First-principles data

* monoclinic ordered CdS0.5Se0.5 (No. 6), -1.5% uniaxial strain parallel to [100]: PBEsol m_e* 0.08 m_0
* TiNiSi2 (P4/mmm), +3% biaxial strain in the (001) plane, other dimensions held: PBE D(E) averaged from about 0.2 eV below to about 0.2 eV above E_F 0.504 states/eV per atom, ΔE vs. the undeformed cell 23.14 meV atom⁻¹, mean in-plane normal stress in the tension-positive convention 9.098 GPa
* hcp rhenium (No. 194), +0.75% equibiaxial strain in (0001): EAM (force field) ΔE vs. the undeformed cell 3.827 meV atom⁻¹, mean in-plane normal stress in the tension-positive convention 5.507 GPa
* monoclinic ordered GaP0.625As0.375 (No. 6): SevenNet-l3i5 (machine-learned potential) formation energy from the elements -0.38 eV per atom